Simulation summary

With rev-vdW-DF2, we obtain for V5Si3 (space group I4/mcm) a harmonic enthalpy of formation at 298 K of -0.556 eV/atom.

With r2SCAN+rVV10//rev-vdW-DF2, we obtain for RhBr3 (space group C2/m) (remark: not checked against measurements; has imaginary modes) a harmonic enthalpy of formation at 298 K (from solid Rh and Br2 gas at 1 bar) of -0.781 eV/atom.

With r2SCAN+rVV10//rev-vdW-DF2, we obtain for WCl2 (space group Cmce) (remark: not checked against measurements) a harmonic enthalpy of formation at 298 K (from solid W and Cl2 gas at 1 bar) of -0.937 eV/atom.

Calculations on V2B3 (space group Cmcm) with rev-vdW-DF2 (remark: not checked against measurements) yield a harmonic enthalpy of formation at 298 K of -0.810 eV/atom.

With r2SCAN+rVV10//rev-vdW-DF2, we obtain for TaH2 (space group Fm-3m) (remark: not checked against measurements) a harmonic enthalpy of formation at 298 K (from solid Ta and H2 gas at 1 bar) of -0.095 eV/atom.

With optB88-vdW//rev-vdW-DF2, we obtain for nickelphosphide (Ni3P) (remark: not checked against measurements) a harmonic enthalpy of formation at 298 K (from solid Ni and black phosphorus) of -0.395 eV/atom.

Calculations on PdF4 (space group Fdd2) with RPBE//rev-vdW-DF2 (remark: not checked against measurements; counts from a falsely ferromagnetic state of an element) yield a harmonic enthalpy of formation at 298 K (from solid Pd and F2 gas at 1 bar) of -1.063 eV/atom.

With r2SCAN+rVV10//rev-vdW-DF2, we obtain for FeB-type HfSi (space group Pnma) a harmonic enthalpy of formation at 298 K of -0.883 eV/atom.

With optB88-vdW//rev-vdW-DF2, we obtain for Ru2Si3 (space group Pbcn) a harmonic enthalpy of formation at 298 K of -0.506 eV/atom.

With optB88-vdW//rev-vdW-DF2, we obtain for Cu4O3 (space group Fddd) (remark: not checked against measurements; open d shells are described poorly without a U) a harmonic enthalpy of formation at 298 K (from solid Cu and O2 gas at 1 bar) of -0.645 eV/atom.

With optB88-vdW//rev-vdW-DF2, we obtain for Sc2C (space group P-3m1) (remark: not checked against measurements) a harmonic enthalpy of formation at 298 K of -0.534 eV/atom.

With optB88-vdW//rev-vdW-DF2, we obtain for rhombohedral B4C (remark: not checked against measurements) a harmonic enthalpy of formation at 298 K of -0.056 eV/atom.

With optB88-vdW//rev-vdW-DF2, we obtain for anti-CdI2-type Ti2O (space group P-3m1) (remark: not checked against measurements) a harmonic enthalpy of formation at 298 K (from solid Ti and O2 gas at 1 bar) of -1.974 eV/atom.

With rev-vdW-DF2, we obtain for Mo4P3 (space group Pnma) (remark: not checked against measurements) a harmonic enthalpy of formation at 298 K (from solid Mo and black phosphorus) of -0.568 eV/atom.

With optB88-vdW//rev-vdW-DF2, we obtain for TaP (space group I4_1md) (remark: not checked against measurements) a harmonic enthalpy of formation at 298 K (from solid Ta and black phosphorus) of -0.925 eV/atom.

Calculations on MoF6 (space group Pnma) with optB88-vdW//rev-vdW-DF2 (remark: not checked against measurements; has imaginary modes) yield a harmonic enthalpy of formation at 298 K (from solid Mo and F2 gas at 1 bar) of -2.630 eV/atom.

Calculations on τ-Co23B6 with rev-vdW-DF2 (remark: not checked against measurements; a lower electronic state may exist) yield a harmonic enthalpy of formation at 298 K of -0.152 eV/atom.

Calculations on ε-TiH2 (space group I4/mmm) with rev-vdW-DF2 (remark: not checked against measurements) yield a harmonic enthalpy of formation at 298 K (from solid Ti and H2 gas at 1 bar) of -0.487 eV/atom.

With rev-vdW-DF2, we obtain for cubic Sc2O3 (space group Ia-3) (remark: not checked against measurements) a harmonic enthalpy of formation at 298 K (from solid Sc and O2 gas at 1 bar) of -3.732 eV/atom.

Calculations on Pt6Si5 (space group P2_1/m) with r2SCAN+rVV10//rev-vdW-DF2 yield a harmonic enthalpy of formation at 298 K of -0.704 eV/atom.

With RPBE//rev-vdW-DF2, we obtain for V6Si5 (space group Ibam) a harmonic enthalpy of formation at 298 K of -0.525 eV/atom.

With optB88-vdW//rev-vdW-DF2, we obtain for Nb3Br8 (space group R-3m) (remark: not checked against measurements; open d shells are described poorly without a U) a harmonic enthalpy of formation at 298 K (from solid Nb and Br2 gas at 1 bar) of -1.245 eV/atom.

Calculations on VBr3 (space group R-3) with optB88-vdW//rev-vdW-DF2 (remark: not checked against measurements; open d shells are described poorly without a U) yield a harmonic enthalpy of formation at 298 K (from solid V and Br2 gas at 1 bar) of -1.200 eV/atom.

Calculations on β-V2H (space group C2/m) with rev-vdW-DF2 (remark: not checked against measurements) yield a harmonic enthalpy of formation at 298 K (from solid V and H2 gas at 1 bar) of -0.144 eV/atom.

Calculations on D8m W5Si3 with RPBE//rev-vdW-DF2 yield a harmonic enthalpy of formation at 298 K of -0.148 eV/atom.

Calculations on Sc5Si3 (space group P63/mcm) with optB88-vdW//rev-vdW-DF2 yield a harmonic enthalpy of formation at 298 K of -0.772 eV/atom.

Calculations on IrF4 (space group Fdd2) with r2SCAN+rVV10//rev-vdW-DF2 (remark: not checked against measurements; open d shells are described poorly without a U) yield a harmonic enthalpy of formation at 298 K (from solid Ir and F2 gas at 1 bar) of -1.577 eV/atom.

With r2SCAN+rVV10//rev-vdW-DF2, we obtain for WO2Cl2 (space group Pmc2_1) (remark: not checked against measurements; has imaginary modes) a harmonic enthalpy of formation at 298 K (from solid W and O2 gas at 1 bar and Cl2 gas at 1 bar) of -1.781 eV/atom.

With r2SCAN+rVV10//rev-vdW-DF2, we obtain for Ni2B (space group I4/mcm) (remark: not checked against measurements) a harmonic enthalpy of formation at 298 K of -0.307 eV/atom.

With r2SCAN+rVV10//rev-vdW-DF2, we obtain for alpha-B2O3 (space group P3121) (remark: not checked against measurements; has imaginary modes) a harmonic enthalpy of formation at 298 K (from α-boron and O2 gas at 1 bar) of -2.537 eV/atom.

Calculations on 3R-ZrCl2 (space group R3m) with RPBE//rev-vdW-DF2 (remark: not checked against measurements) yield a harmonic enthalpy of formation at 298 K (from solid Zr and Cl2 gas at 1 bar) of -1.537 eV/atom.

With optB88-vdW//rev-vdW-DF2, we obtain for Mo2N (space group I41/amd) (remark: not checked against measurements; has imaginary modes) a harmonic enthalpy of formation at 298 K (from solid Mo and N2 gas at 1 bar) of -0.377 eV/atom.